Computed values

Calculations on Be32OSe31 (space group P-43m) (element: O) with r²SCAN, harmonic yield a square root of the one-axis MSD of oxygen atoms at 298 K calculated with the r²SCAN functional of 0.077 Å.